First-principles data

formula & case & method & remark & furthest extent of the film's oxygen beyond its last cation layer towards the electrode [Å] \\
\hline
ferroelectric Pca2_1 ZrO$_2$(001) film sandwiched between Mo(110) electrodes under short-circuit conditions & 8 cation planes thick, bcc Mo strained to fit the film, abrupt single-domain model, polarization counted from cubic fluorite, with 1/2 F added for each outermost cation at its top interface, polarized toward the top interface, at the interface that the polarization points toward & r²SCAN+rVV10 & not checked against measurements & 1.23 \\
short-circuited RuAl(110)/Hf$_{0.5}$Zr$_{0.5}$O$_2$(001)/RuAl(110) capacitor with a ferroelectric Pca2_1 film & 8 cation planes thick, ordered alloy, CsCl-type RuAl strained to fit the film, abrupt single-domain model, polarization counted from cubic fluorite, with 1/2 O added and 1/2 H added for each outermost cation at its top interface, polarized toward the top interface, at the interface that the polarization points toward & r²SCAN+rVV10 & not checked against measurements & 1.23 \\